Within r2SCAN-L, a neutral vacancy on the tin sublattice (VSn) (site 1 of 2) in Sn3Pd12Sc (P4/mmm, no. 123) (32-atom cell) is found to have a density of states within about 0.4 eV of the Fermi energy of 0.644 states/eV per atom.

Within r2SCAN meta-GGA, a substitutional bismuth impurity at the niobium site (BiNb) (site 2 of 2) in Nb2Zr2Hf3N7 (R3m, no. 160) (16.7% Bi) is found to have a density of states within about 0.4 eV of the Fermi energy of 0.308 states/eV per atom.

Within N12, neutral interstitial oxygen (O_i) in VTiW2O8 (Imm2, no. 44) (36-atom cell) is found to have a density of states within about 0.4 eV of the Fermi energy of 0.459 states/eV per atom, a spin polarization near the Fermi level of 14.13 %, a total magnetic moment per cell of 4.966 μ_B and a maximum atom-resolved spin moment of 1.644 μ_B.

A substitutional sulfur impurity at the carbon site (SC) in UB2C (R-3m, no. 166) (1 in 6) was studied in r2SCAN+SOC, where its density of states within about 0.4 eV of the Fermi energy equals 0.632 states/eV per atom, its total magnetic moment per cell equals 10.1 μ_B, its maximum atom-resolved spin moment equals 1.898 μ_B and its largest absolute orbital contribution to an atom's magnetic moment equals 1.310 μ_B.

Within SCAN+rVV10, Pd2Co8Fe3 (C2/m, no. 12) is found to have a density of states within about 0.4 eV of the Fermi energy of 0.674 states/eV per atom, a spin polarization near the Fermi level of -61.92 % and a maximum atom-resolved spin moment of 3.044 μ_B.

A substitutional indium impurity at the platinum site (InPt) (next to 6 Te) in mitrofanovite Pt3Te4 (1 in 12) was studied in TM, where its density of states within about 0.4 eV of the Fermi energy equals 0.407 states/eV per atom.

Within r2SCAN meta-GGA, V2ZrHfS8 (C2/m, no. 12) is found to have a density of states within about 0.4 eV of the Fermi energy of 0.402 states/eV per atom, a spin polarization near the Fermi level of 85.10 % and a maximum atom-resolved spin moment of 1.199 μ_B.

Within r2SCAN meta-GGA, a substitutional scandium impurity at the yttrium site (ScY) in CaCu5-type Fe5Y (P6/mmm, no. 191) (1 in 6) is found to have a density of states within about 0.4 eV of the Fermi energy of 0.738 states/eV per atom, a spin polarization near the Fermi level of -60.10 %, a total magnetic moment per cell of 72.58 μ_B and a maximum atom-resolved spin moment of 2.840 μ_B.